- surface-bound CH₂CHCH₂ on aluminum-terminated θ-CuAl₂(001): rev-vdW-DF2 Bader charge on the adsorbate (net) -1.97 e, adsorbate-induced work function change, one adsorbate per 1.46 nm² 0.05 eV, harmonic ν_max of the adsorbate 2935 cm⁻¹
- Mo(CH3C(CH2)(CH3)N)((CH3)3CN)(N(CH3)2)2 adsorbed on Mo(321): rev-vdW-DF2 (remark: some starts fell apart, so it may be short-lived) Bader charge on the adsorbate (net) -2.00 e, adsorbate-induced work function change, one adsorbate per 1.67 nm² -1.06 eV, harmonic ν_max of the adsorbate 3106 cm⁻¹
- Ta(NH₂)(HI)I* on the N-terminated ε-TaN(101̄1) surface: rev-vdW-DF2 (remark: some starts fell apart, so it may be short-lived) Bader charge on the adsorbate (net) 0.31 e, adsorbate-induced work function change, one adsorbate per 1.12 nm² -0.54 eV, harmonic ν_max of the adsorbate 3397 cm⁻¹
- CCHCCHC on Ni(111): rev-vdW-DF2 Bader charge on the adsorbate (net) -1.10 e, adsorbate-induced work function change, one adsorbate per 0.85 nm² -0.49 eV, harmonic ν_max of the adsorbate 2991 cm⁻¹